DFT results

We ran r2SCAN+rVV10 on SiH2(NEt2)2 adsorbed on a free monolayer of MoS2 (coverage 0.72 per nm², intact) and found that its net charge of the adsorbed species by Bader partitioning is 0.02 e and its adsorption-induced vacuum level shift is 0.11 eV.